* laitakarite (Bi$_{4}$Se$_{3}$), +2% (10-10) biaxial strain: HSE06+D3(BJ) energy relative to the unstrained structure 5.014 meV per atom, direction-averaged in-plane stress σ$_{ip}$ (positive for tension) 1.195 GPa
* YPt$_{2}$Sn (P6$_{3}$/mmc), +1.5% strain applied along the [1-100] axis: PET-OMAD-S (machine-learned potential) energy relative to the unstrained structure 1.998 meV per atom, stress along the uniaxial loading direction (positive for tension) 2.050 GPa
* B$_{2}$PAs (P3m1), +1.2% (0001) biaxial strain: DFT-PBEsol energy relative to the unstrained structure 4.609 meV per atom, direction-averaged in-plane stress σ$_{ip}$ (positive for tension) 4.860 GPa
* B20 FeSi, uniaxially strained by +3% along [110], zero transverse strain: PET-MAD-S 1.6+D3(BJ) (machine-learned potential) energy relative to the unstrained structure 11.33 meV per atom, stress along the uniaxial loading direction (positive for tension) 11.10 GPa
* Ag$_{9}$Cu (P4/m), +3% (100) biaxial strain: PET-OMAD-S (machine-learned potential) energy relative to the unstrained structure 9.289 meV per atom, direction-averaged in-plane stress σ$_{ip}$ (positive for tension) 2.281 GPa
* Pb$_{4}$Cd$_{2}$Te$_{5}$Se (C2/m), -2% (001) biaxial strain: SevenNet-l3i5 (machine-learned potential) energy relative to the unstrained structure 4.419 meV per atom, direction-averaged in-plane stress σ$_{ip}$ (positive for tension) -1.114 GPa
* Sc3InAlN5 (R3m), -0.75% biaxial strain in the (10-10) plane: PET-MAD-S 1.6 (machine-learned potential) energy relative to the unstrained structure 1.736 meV per atom, direction-averaged in-plane stress σ$_{ip}$ (positive for tension) -3.470 GPa
* Ta$_{5}$W$_{3}$ (P4/mmm), uniaxially strained by -2.4% along [001], zero transverse strain: PET-OMAD-S (machine-learned potential) energy relative to the unstrained structure 8.818 meV per atom, stress along the uniaxial loading direction (positive for tension) -7.148 GPa
* hexagonal La2O3 (P-3m1), +4.5% shear strain between [1-100] and [0001]: DFT-PBEsol energy relative to the unstrained structure 6.622 meV per atom, shear stress component 2.965 GPa
* MoCo$_{4}$Al$_{5}$ (P4/mmm), -1.2% (001) biaxial strain: PET-OMat-S (machine-learned potential) energy relative to the unstrained structure 2.545 meV per atom, direction-averaged in-plane stress σ$_{ip}$ (positive for tension) -2.787 GPa
* CoNi$_{3}$Se$_{4}$ (P-43m), -1.5% (110) biaxial strain: DFT (LDA) energy relative to the unstrained structure 2.198 meV per atom, direction-averaged in-plane stress σ$_{ip}$ (positive for tension) -1.384 GPa
* Ba$_{3}$Sc$_{4}$O$_{9}$ (R-3), (0001) plane strained biaxially by -3%, remaining dimensions unchanged: rigid-ion Morse (force field) energy relative to the unstrained structure 29.38 meV per atom, direction-averaged in-plane stress σ$_{ip}$ (positive for tension) -11.58 GPa
* BaCu2S2 (I4/mmm), +3.6% shear strain between [001] and [100]: MACE-MPA-0 (machine-learned potential) energy relative to the unstrained structure 1.565 meV per atom, shear stress component 0.704 GPa
* Ag$_{4}$Al$_{3}$GaTe$_{8}$ (Cm), -3% strain applied along the [001] axis: SevenNet-l3i5 (machine-learned potential) energy relative to the unstrained structure 3.172 meV per atom, stress along the uniaxial loading direction (positive for tension) -1.067 GPa
* ordered Hf$_{1.5}$Ti$_{0.5}$N (Amm2), -0.5% (001) biaxial strain: PET-OMAD-S (machine-learned potential) energy relative to the unstrained structure 0.853 meV per atom, direction-averaged in-plane stress σ$_{ip}$ (positive for tension) -1.791 GPa
* ordered Hf$_{0.25}$Zr$_{0.75}$P (P-3m1), strained +3.38% in shear between [11-20] and [1-100]: PET-MAD-S 1.6 (machine-learned potential) energy relative to the unstrained structure 3.806 meV per atom, shear stress component 2.038 GPa
* cinnabar CdTe (P3121), +3% shear strain between [11-20] and [1-100]: DFT-r2SCAN energy relative to the unstrained structure 1.618 meV per atom, shear stress component 0.546 GPa
* KAlSe$_{2}$ (I4/mcm), +2.4% (001) biaxial strain: PBEsol+D3(BJ) energy relative to the unstrained structure 4.856 meV per atom, direction-averaged in-plane stress σ$_{ip}$ (positive for tension) 1.496 GPa
* K$_{2}$In$_{2}$S$_{3}$Te (C2), (010) plane strained biaxially by +2%, remaining dimensions unchanged: PET-OMat-S (machine-learned potential) energy relative to the unstrained structure 3.990 meV per atom, direction-averaged in-plane stress σ$_{ip}$ (positive for tension) 0.901 GPa
* W$_{2}$MnPtNi$_{2}$ (P4mm), +0.8% (100) biaxial strain: PET-OMat-S (machine-learned potential) energy relative to the unstrained structure 1.251 meV per atom, direction-averaged in-plane stress σ$_{ip}$ (positive for tension) 0.756 GPa
* monoclinic fergusonite LuNbO$_{4}$, uniaxially strained by +2% along [010], zero transverse strain: MACE-MPA-0+D3(BJ) (machine-learned potential) energy relative to the unstrained structure 3.301 meV per atom, stress along the uniaxial loading direction (positive for tension) 4.300 GPa
* Ga$_{4}$B$_{3}$As$_{7}$ (R3m), -1% (0001) biaxial strain: PET-OMAD-S+D3(BJ) (machine-learned potential) energy relative to the unstrained structure 2.037 meV per atom, direction-averaged in-plane stress σ$_{ip}$ (positive for tension) -1.834 GPa
* Al$_{4}$ZrTi$_{2}$O$_{12}$ (R-3), -1.5% strain applied along the [11-20] axis: PET-OMat-S (machine-learned potential) energy relative to the unstrained structure 1.980 meV per atom, stress along the uniaxial loading direction (positive for tension) -4.177 GPa
* LuZnPO (R-3m), +2.4% uniaxial strain along [0001], other dimensions held: DFT-r2SCAN energy relative to the unstrained structure 5.212 meV per atom, stress along the uniaxial loading direction (positive for tension) 4.509 GPa
* CF$_{4}$ phase II, +0.5% (001) biaxial strain: rVV10 energy relative to the unstrained structure 0.034 meV per atom, direction-averaged in-plane stress σ$_{ip}$ (positive for tension) 0.089 GPa
* WMo$_{3}$Se$_{3}$Te$_{5}$ (P3m1), -1.5% (0001) biaxial strain: rev-vdW-DF2 energy relative to the unstrained structure 6.140 meV per atom, direction-averaged in-plane stress σ$_{ip}$ (positive for tension) -2.757 GPa
* Zr8W (I4/mmm), -1% biaxial strain in the (001) plane: PET-MAD-S 1.6 (machine-learned potential) energy relative to the unstrained structure 0.869 meV per atom, direction-averaged in-plane stress σ$_{ip}$ (positive for tension) -0.593 GPa
* MoFe$_{2}$Pt$_{3}$ (P4/mmm), -0.8% (001) biaxial strain: DFT-PBEsol (remark: doubtful) energy relative to the unstrained structure 2.095 meV per atom
* Al$_{2}$InAs$_{3}$ (Cmc2$_{1}$), +1.5% strain applied along the [001] axis: MACE-MPA-0 (machine-learned potential) energy relative to the unstrained structure 2.009 meV per atom, stress along the uniaxial loading direction (positive for tension) 1.693 GPa
* InGa2Al3As6 (P3m1), -0.8% uniaxial strain along [11-20]: MACE-MPA-0+D3(BJ) (machine-learned potential) energy relative to the unstrained structure 0.411 meV per atom, stress along the uniaxial loading direction (positive for tension) -0.698 GPa
* AlB$_{5}$N$_{6}$ (P3m1), -3.6% (10-10) biaxial strain: DFT-PBEsol energy relative to the unstrained structure 52.70 meV per atom, direction-averaged in-plane stress σ$_{ip}$ (positive for tension) -36.58 GPa
* ordered Sr$_{0.75}$Ca$_{0.25}$Se (Pm-3m), strained +2.25% in shear between [110] and [001]: DFT-PBEsol energy relative to the unstrained structure 1.007 meV per atom, shear stress component 0.502 GPa